Calculated properties

CsInSn2Br6 in Pmc21 by HSE => calculated minimum direct band gap 1.91 eV
Ni5 Pt1 Zn2 in No. 139 by r²SCAN => modulus of rigidity 77 GPa, Young's modulus 205 GPa